DFT results

[r²SCAN+rVV10] hydroxylated monoclinic HfO2(001), with 7.6 bridging OH per nm², after replacing 7.6 OH per nm² by Cl, 1.05 nm² cell: valence band maximum of the slab's upper half relative to vacuum = -7.73 eV, E_CBM − E_vac for the slab's top half = -3.38 eV
[r²SCAN+rVV10] reconstructed clean β-Si3N4(0001) surface after replacement of 2.7 N atoms per nm² with 3 Cl each, cell area 1.50 nm² (remark: a rebuilt layer, which a real surface needn't reach): valence band maximum of the slab's upper half relative to vacuum = -6.30 eV, E_CBM − E_vac for the slab's top half = -2.39 eV
[HSE06//r²SCAN+rVV10] a rearranged form of amorphous Al2O3 with F, 1.11 nm² cell (remark: one patch of a glass that a learned potential made): valence band maximum of the slab's upper half relative to vacuum = -9.70 eV, E_CBM − E_vac for the slab's top half = -3.15 eV
[HSE06//r²SCAN+rVV10] fluorinated wz-ZnO(0001) (initially 5.6 μ-F/nm²) with 2.8 O/nm² replaced at 2 F per O, cell area 1.08 nm² (remark: a rebuilt layer, which a real surface needn't reach; the polar slab has an unscreened field): valence band maximum of the slab's upper half relative to vacuum = -8.24 eV, E_CBM − E_vac for the slab's top half = -5.25 eV